DFT results

Formula & Symmetry & Method & Result \\
\hline
FePt₅Sb & #123 & DFT (r2SCAN) & field gradient Vzz (Fe) 1.30 ×10²¹ V/m²; field gradient's asymmetry (Fe) 0.00; field gradient Vzz (Sb) -5.06 ×10²¹ V/m²; field gradient's asymmetry (Sb) 0.00; quadrupole coupling size (Sb) 66.5 MHz; highest NQR line (Sb) 19.9 MHz \\
Ho3Ni6Si2 & Im-3m & DFT (r2SCAN) & field gradient Vzz (Ni) 1.93 ×10²¹ V/m²; field gradient's asymmetry (Ni) 0.35; quadrupole coupling size (Ni) 7.58 MHz; highest NQR line (Ni) 3.86 MHz; field gradient Vzz (Si) -0.39 ×10²¹ V/m²; field gradient's asymmetry (Si) 0.00 \\
Ba₂FeInO₆ & #123 & r²SCAN+U & field gradient Vzz (Ba) -1.40 ×10²¹ V/m²; field gradient's asymmetry (Ba) 0.00; quadrupole coupling size (Ba) 7.97 MHz; highest NQR line (Ba) 3.98 MHz; field gradient Vzz (Fe) -11.3 ×10²¹ V/m²; field gradient's asymmetry (Fe) 0.00 \\
V₆FeAl & #200 & DFT (r2SCAN) & field gradient Vzz (V) 4.21 ×10²¹ V/m²; field gradient's asymmetry (V) 0.51; quadrupole coupling size (V) 5.30 MHz; highest NQR line (V) 1.10 MHz; field gradient Vzz (Fe) 0.00 ×10²¹ V/m²; field gradient Vzz (Al) 0.00 ×10²¹ V/m² \\